Simulation summary

formula & space group & case & theory & remark & result \\
\hline
α-quartz SiO2 & P3221 & B on Si's site next to interstitial F, charge -1, C1 symmetry, local vibrational mode: the 4th highest of 4, in a phonon gap & r²SCAN & may lie within the host's longitudinal optical band & share of the mode's kinetic energy (on a nearby Si, the higher in share of 2 such) 0.26; share of the mode's kinetic energy (on an O 1.37 Å from the defect's B) 0.20; share of the mode's kinetic energy (on the defect's B) 0.18; share of the mode's kinetic energy (on a nearby Si, the lower in share of 2 such) 0.15; share of the mode's kinetic energy (on an O 1.36 Å from the defect's B) 0.12 \\
gas-phase ion-pair formation e⁻ + AlCl2(OMe) → AlCl2⁻ + OCH3⁺ (rearranged) + e⁻ & - & - & B2GP-PLYP-D3(BJ)//ωB97X-D3(BJ) & not checked against measurements & thermochemical threshold energy at 0 K 9.77 eV \\
amorphous In2O3 & - & O atom (bonded to 3 In; 3.74 Å from the defect) at interstitial H (charge -1; as a hydroxyl; nearest metals In at 2.4 Å, In at 2.5 Å, In at 2.6 Å, In at 2.8 Å and In at 3.1 Å) & r²SCAN & not checked against measurements; a learned potential made the glass; the structure isn't a minimum in HSE06; metals trap two of the electrons, and in HSE06 such forms are almost never as stable as charge +1; includes a lasting rearrangement of the glass; without the cell's charged background, about 0.2 eV higher per unit of positive charge; with the core hole its sign may differ & initial-state O 1s binding-energy shift (relative to its element's mean in the defect-free film) -0.22 eV; initial-state O 1s binding-energy shift (relative to the same atom without the defect) 0.30 eV \\
interstitial O in amorphous In-Ga-Zn-O with an In:Ga:Zn atomic ratio of 1:1:2 & - & site whose relaxed q = 0 state is a peroxy group, bonds in Å: first O to Zn 2.01 and In 2.17, second O to Zn 1.97 and In 2.29 & r²SCAN & a learned potential made the glass; not checked against measurements, and a related check on crystals missed; one site in one model; includes a lasting rearrangement of the glass & transition level above valence band (0/-2) 0.57 eV \\
gas-phase dissociative ionization e⁻ + Si(O)MeCl → SiMeCl + O⁺ + 2 e⁻ & - & - & CCSD(T)//ωB97X-D3(BJ) & not checked against measurements & thermochemical threshold energy at 0 K 19.61 eV \\
Mo on Al's site in a stack of amorphous Al2O3 between Mo(110) electrodes & - & 2.3 Å from the outermost electrode plane at interface 1, site bonded to 4 O, 8.9×10¹³ cm⁻² & LAK & one site in one model; the defect moves or rebonds away from this site; includes another atom's leaving its site; includes a wider rearrangement of the stack; only its sign was checked against measurements & shift of the electron barrier (positive if the effective work function rises) -0.12 eV \\
polar orthorhombic (space group No. 29) ZrO$_{2}$ co-substituted with La (12.5% of cation sites) and Ce (6.25% of cation sites) plus compensating O-site vacancies (3.12% of O sites) & - & mechanically free, single Zr$_{26}$La$_{4}$Ce$_{2}$O$_{62}$ SQS, monodomain, long axis as 1, polarization as 3, sign of P taken from the fluorite reference & GGA-PBEsol & not checked against measurements; the polar phase is strongly distorted & piezoelectric constant d33 -1.5 pm/V; piezoelectric constant d31 1.1 pm/V; piezoelectric constant d32 -1.5 pm/V; piezoelectric constant d15 4.9 pm/V; piezoelectric constant d24 9.5 pm/V; piezoelectric constant d33,f of a clamped film (along c) -1.70 pm/V \\
Mo(321) with adsorbed C$_{6}$H$_{6}$ & - & - & detailed balance with unit sticking on r2SCAN+rVV10//rev-vdW-DF2 & the same calculation in rev-vdW-DF2 missed its lab check on binding energies & log10 of the desorption rate constant in s⁻¹ (200 °C) -13.5; log10 of the desorption rate constant in s⁻¹ (300 °C) -8.2; log10 of the desorption rate constant in s⁻¹ (400 °C) -4.5 \\
the second transition state in the aqueous oxidation of the Ga-N bond of Ga(OH)2(H2O)-NH2 (a cluster model of GaN) by H2O2 & - & 3 further explicit waters, etchant at 1 mol/L, multistep oxidation; at this point: N-O forms, Ga-N breaks, O-O breaks and H transfer & ωB97M-V/SMD//B3LYP-D4 & probably too high, as this functional overestimates saddles with a long O-O bond & Ga-N Wiberg bond order (bond to the leaving group) 0.09; intrinsic atomic orbital charge on the central Ga 1.34 e; intrinsic atomic orbital charge on the leaving N -0.68 e \\
cubic Ag & Fm$\bar{3}$m, No. 225 & Fe on Ag's site at the coherent twin boundary on (111) & r²SCAN & an electronic state is unsure & Bader charge of Fe (on the site nearest the fault plane) 0.50 e; distance from Fe to its nearest atom (on the site nearest the fault plane) 2.862 Å; Bader charge of Fe (far from the fault) 0.50 e; distance from Fe to its nearest atom (far from the fault) 2.86 Å; relaxation volume (far from the fault) -3.4 Å³ \\
TiO$_{2}$:Ga,H (rutile, 2 Ga_Ti + 2 H_i in 8 f.u.) & - & minimum-energy configuration among those examined, no residual stress, sp. gr. P1, rutile parent-cell axes (a ≤ b) & GGA-PBEsol & the same calculation in r2SCAN+rVV10 missed its lab check; undoped rutile TiO2 comes out much too soft & soft-mode frequency along a 90 cm-1; soft-mode frequency along b 103 cm-1; soft-mode frequency along c 110 cm-1; soft-mode share of the ionic permittivity along a 0.14; soft-mode share of the ionic permittivity along b 0.28; soft-mode share of the ionic permittivity along c 0.37 \\
Mo3Si & Pm-3n & 0.2 at.% excess Si & r2SCAN + dilute-defect thermodynamics & this method missed its lab check on diffusion in compounds; a lower path may exist; the path's top is no true saddle, so the barrier is a little low & effective activation energy at 300 °C of diffusion by the Si interstitial, formation plus migration 5.56 eV \\
polar orthorhombic (Pca21) Hf0.5Zr0.5O2 with Ca on 3.12% of the cation sites and compensating vacancies on 1.56% of the O sites & - & (001) film at -1% biaxial strain, one quasi-random Zr16Hf15CaO63 cell, uniform polarization reversal through the tetragonal structure & r2SCAN+rVV10 & not checked against measurements & switching barrier 50.3 meV per formula unit; energy of the reversed state relative to the start, with the dopants left in place 19.4 meV per formula unit; spontaneous polarization (half the charge switched along c) 51.7 μC/cm² \\
surface reaction NH$_{3}$_ads → NH$_{2}$_ads + H_ads on Rh(111) with 6.0 × 10¹⁴ cm⁻² of preadsorbed N & - & simulation cell of 1.01 nm² in the surface plane & harmonic transition-state theory on optB88-vdW//rev-vdW-DF2 & the same calculation in rev-vdW-DF2 missed its lab check on clean surfaces' barriers; the layer has a lower arrangement that the search missed & log10 of the forward rate constant in s⁻¹ (200 °C) -4.0; log10 of the forward rate constant in s⁻¹ (300 °C) -1.0; log10 of the forward rate constant in s⁻¹ (400 °C) 1.2; log10 of the reaction probability per collision from the gas (300 °C, if the layer doesn't block it) -5.4 \\
tetragonal WSi$_{2}$ & I4/mmm, No. 139 & free-standing 0.23 nm thick (110) film, number of atomic layers N = 1 & r²SCAN & magnetic here, unlike the bulk, perhaps spuriously & density of states at the Fermi level 0.651 states/(eV atom) \\
amorphous Al$_{2}$O$_{3}$ with 7.2 F per nm², with adsorbed TiCl$_{4}$ & - & not dissociated, surface concentration 0.90E14 cm-2 & RPBE-D3//r2SCAN+rVV10 & not checked against measurements; partly dissociated, with a bond stretched by over 18%; one small patch, and a learned potential made the glass; the surface is metastable, as it has a lower form; a bond of the surface opens & adsorption energy (negative if bound) -1.19 eV \\